Calculated properties

With TASK, we obtain for Zn_Al near the a-Al$_2$O$_3$/a-InGa$_3$Zn$_2$O$_8$ interface (within a-Al$_2$O$_3$, 0.2 Å beyond interface 2, first shell of 4 O) (remark: one site in one model; shallow levels aren't counted) a stable charge state q at E$_F$ = E$_V$ (amorphous InGa$_3$Zn$_2$O$_8$) of 1 e and a stable defect charge for the Fermi level at the bottom of the conduction band of amorphous InGa$_3$Zn$_2$O$_8$ of -1 e.